Within DSH, GeO₈SiTi₂ (space group I4̄m2, No. 119) (constrained to the Hf₂SiGeO₈ lattice) is found to have a calculated smallest direct gap of 4.758 eV.
Within evGW@r2SCAN, CaSrTi2O6 (space group I-42m) (at 4 GPa) is found to have a calculated smallest direct gap of 4.707 eV.
bismuth oxyselenide (Bi₂O₂Se) (space group I4/mmm, No. 139) (uniaxial strain ε = -0.75% along [100]) was studied in PBEsol, where its calculated smallest direct gap equals 1.415 eV.
bismuth antimonate (BiSbO₄) (space group I4₁/amd, No. 141) was studied in DSH, where its calculated smallest direct gap equals 4.313 eV.